When Au1 Li1 Nb1 in Cmme, No. 67 (at 6 GPa) is calculated with r²SCAN, the longest center-to-vertex distance in the Nb coordination polyhedron is 3.008 Å and the ΔV/V is -9.099 %.